Calculated properties

Y5Ru4Ni (space group P4/mmm), (101) surface, 9.9 Å film by hybrid DFT (HSE06) (remark: doubtful: it includes the strain energy of another functional's geometry) => γ_surf 1.99 J m⁻²
tetragonal Zn₂AuMg (space group I-4m2), (100) facet, 12.2 Å thick film by hybrid DFT (HSE06) (remark: doubtful: it includes the strain energy of another functional's geometry) => γ_surf 0.94 J m⁻²
tetragonal Cu₂MgGeSe₄ (space group I-42m), (100) facet, 5.7 Å thick film by r²SCAN+D3(BJ) => γ_surf 0.61 J m⁻²
rhombohedral zirconium(IV) nitride (Zr₃N₄) (space group R-3m), (11-20) facet, 3.4 Å thick film by hybrid DFT (HSE06) => γ_surf 1.82 J m⁻²
Nb4Pt (space group Fmmm), (100) surface, 5.2 Å film by SevenNet-l3i5 (machine-learned potential) => γ_surf 1.92 J m⁻²
monoclinic CuNi₂ (space group C2/c), (110) facet, 10.7 Å thick film by DFT (PBEsol) => γ_surf 2.38 J m⁻²
La3Ag2Zn (space group P4/mmm), (110) surface, 10.6 Å film by PET-MAD-S 1.6 (machine-learned potential) => γ_surf 0.79 J m⁻²
orthorhombic AcBr₂I (space group Cmcm), (001) facet, 9.5 Å thick film by MACE-MPA-0 (machine-learned potential) => γ_surf 0.10 J m⁻²
tetragonal PtK₂H₄ (space group P4₂/mnm), (100) facet, 11.1 Å thick film by TM (remark: doubtful: it includes the strain energy of another functional's geometry) => γ_surf 0.27 J m⁻²
rhombohedral NiFe₃ (space group R-3m), (0001) facet, 5.7 Å thick film by PET-OMat-S (machine-learned potential) => γ_surf 2.50 J m⁻²
monoclinic BiIn₄ (space group C2/m), (001) facet, 5.5 Å thick film by HSE12s (remark: doubtful: it includes the strain energy of another functional's geometry) => γ_surf 0.32 J m⁻²
anatase titanium dioxide, (101) facet, 10.5 Å thick film by DFT (r2SCAN) => γ_surf 0.65 J m⁻²; vs expt.: TiO2 (anatase, I41/amd): mean surface energy 0.7 J/m²
tetragonal IrRu (space group I4₁/amd), (110) facet, 9.4 Å thick film by vdW-DF-cx (remark: doubtful: it includes the strain energy of another functional's geometry) => γ_surf 3.63 J m⁻²
orthorhombic CoLuH₃ (space group Cmcm), (100) facet, 3.5 Å thick film by hybrid DFT (HSE06) (remark: doubtful: it includes the strain energy of another functional's geometry) => γ_surf 0.98 J m⁻²
Fe2CoNi4 (space group R3m), (11-20) surface, 6.2 Å film by PET-OMat-S (machine-learned potential) => γ_surf 2.38 J m⁻²
tetragonal Ni₂RhFe (space group I4/mmm), (100) facet, 7.1 Å thick film by DFT (PBEsol) => γ_surf 2.63 J m⁻²
rhombohedral LuFrSe₂ (space group R-3m), (11-20) facet, 10.3 Å thick film by PET-MAD-S 1.6+D3(BJ) (machine-learned potential) => γ_surf 0.60 J m⁻²
ilmenite-type calcium stannate, (10-11) facet, 4.5 Å thick film by DFT-LDA (remark: doubtful: it includes the strain energy of another functional's geometry) => γ_surf 1.13 J m⁻²
hexagonal HfBe₂ (space group P6/mmm), (11-20) facet, 11.3 Å thick film by DFT (PBEsol) => γ_surf 2.77 J m⁻²
orthorhombic InMgCa (space group Pnma), (001) facet, 8.7 Å thick film by DFT (r2SCAN) => γ_surf 0.83 J m⁻²
YGaF6 (space group Fm-3m), (001) surface, 16.2 Å film by mBEEF (remark: doubtful: it includes the strain energy of another functional's geometry) => γ_surf 0.73 J m⁻²
Ag3ZnIn3 (space group P63/mmc), (0001) surface, 8.9 Å film by hybrid DFT (HSE06) (remark: doubtful: it includes the strain energy of another functional's geometry) => γ_surf 0.68 J m⁻²
YCo2BGe (space group I4mm), (100) surface, 5.6 Å film by HSE12 (remark: doubtful: it includes the strain energy of another functional's geometry) => γ_surf 2.31 J m⁻²
orthorhombic barium zincate (BaZnO₂) (space group Pna2₁), (010) facet, 11.0 Å thick film by DFT (PBEsol) => γ_surf 0.52 J m⁻²